DFT results

r2SCAN predicts that a sheet of WSeTe (two layers, turned 180°, Te over Se) (remark: doubtful) has a VBM depth below vacuum of 5.5 eV.
PBE predicts that ordered RbAu₃PI₀.₅Br₀.₅ [P3m1] (1 + 1 superlattice) has a cell volume per atom of 34 Å3/atom.
vdW-DF-cx gives Pb2SSe [P3m1] (remark: doubtful: it includes the strain energy of another functional's geometry) a ΔH_f of -0.6 eV per atom.
PW91 predicts that AlInGa₄P₆ [P3m1] (1 + 1 superlattice) has a cell volume per atom of 22 Å3/atom.
PBEsol predicts that Ni4SiGe3 [Pm] has a D(E) averaged from about 0.4 eV below to about 0.4 eV above E_F of 0.324 states/eV per atom.
HSE06 gives Ga₂CO [R3m] a theoretical VBM–CBM gap of 0.0 eV.
SevenNet-l3i5+D3(BJ) (machine-learned potential) predicts that Sc₂InN₃ [P3m1] has a cell volume per atom of 15 Å3/atom.
PBE gives VWGe₂Si₂ [Cmmm] a length of lattice vector a of 4.603 angstrom, a cell parameter along the b axis of 8.029 angstrom, a length of lattice vector c of 4.614 angstrom, a theoretical density of 8.495 g/cm^3, an avg. NN distance r_NN of 2.614 angstrom and a V–neighbour distance averaged over the 10 closest atoms of 2.655 angstrom.